Computed values

intermetallic Zr<sub>5</sub>Pb<sub>3</sub>Sn (P6<sub>3</sub>/mcm) by r2SCAN meta-GGA → computed band gap including spin-orbit coupling 0.00 eV
intermetallic CaPt<sub>4</sub>Ga<sub>2</sub>Al (R-3m) by r2SCAN meta-GGA → computed band gap including spin-orbit coupling 0.00 eV
intermetallic Ti<sub>2</sub>TaCo (P4/mmm) by r2SCAN meta-GGA → computed band gap including spin-orbit coupling 0.00 eV
Na<sub>2</sub>CrSb<sub>2</sub>S<sub>6</sub> (C2/m) by r2SCAN meta-GGA → computed band gap including spin-orbit coupling 0.00 eV
Ca3SbP (Pmma) by r2SCAN+rVV10 → computed band gap including spin-orbit coupling 0.00 eV
thallium holmium plutonium sulfide Tl<sub>4</sub>Ho<sub>3</sub>PuS<sub>8</sub> (R-3m) by r2SCAN+rVV10 (remark: 4f levels left out) → computed band gap including spin-orbit coupling 0.81 eV
intermetallic TaMoRh<sub>6</sub> (P-6m2) by r2SCAN meta-GGA → computed band gap including spin-orbit coupling 0.00 eV
intermetallic Hf<sub>4</sub>AuAl<sub>3</sub> (Pmm2) by r2SCAN meta-GGA → computed band gap including spin-orbit coupling 0.00 eV
strontium hafnium zirconium arsenide Sr<sub>3</sub>Hf<sub>2</sub>ZrAs<sub>6</sub> (C2/m) by HSE06 hybrid DFT → computed band gap including spin-orbit coupling 0.00 eV
Y<sub>3</sub>SbP<sub>2</sub> (P-3m1) by HSE06 hybrid DFT → computed band gap including spin-orbit coupling 0.00 eV
sodium zinc tin arsenide Na<sub>2</sub>Zn<sub>3</sub>SnAs<sub>4</sub> (Cm) by r2SCAN meta-GGA → computed band gap including spin-orbit coupling 0.00 eV
Rh<sub>6</sub>Sn<sub>3</sub>B<sub>2</sub>Bi<sub>2</sub> (P-62m) by HSE06 hybrid DFT → computed band gap including spin-orbit coupling 0.00 eV